At the HSE06+D3(BJ) level, the point defect Sn_In (site 4 of 6) in In3GaSe2S2 (space group P3m1) (site fraction 1/18) (remark: doubtful: it includes the strain energy of another functional's geometry) shows a substitution energy E_sub of 1.68 eV. At the MS0 level, the point defect P_Se in Ta3ReS6Se2 (space group Cm) (site fraction 1/4) (remark: doubtful: it includes the strain energy of another functional's geometry) shows a substitution energy E_sub of 1.60 eV. According to AM05, Rb substituting for K (next to 4 K, 3 Mg and 4 Sn) in K4MgCdSn2 (space group P-6m2) (1 in 16) (remark: doubtful: it includes the strain energy of another functional's geometry) has a substitution energy E_sub of 0.06 eV. According to DFT-r2SCAN, the point defect Mg_Ti in TiRh7 (space group Fm-3m) (site fraction 1/4) (remark: doubtful) has a substitution energy E_sub of 1.29 eV. According to DFT-PBEsol, the point defect Zn_Ge in chalcopyrite cadmium germanium phosphide (site fraction 1/8) has a substitution energy E_sub of 1.11 eV. According to OFR2, the point defect Ni_W in W2B (ditungsten boride) (space group I4/mcm) (site fraction 1/16) (remark: doubtful: it includes the strain energy of another functional's geometry) has a substitution energy E_sub of 0.54 eV. According to r2SCAN+SOC, Ge substituting for Si in stannite Cu2HgSiTe4 (space group I-42m) (1 in 5) has a substitution energy E_sub of 0.02 eV. According to SG4, the point defect P_As in CsZnAs (space group C2/m) (site fraction 1/12) (remark: doubtful: it includes the strain energy of another functional's geometry) has a substitution energy E_sub of 0.08 eV.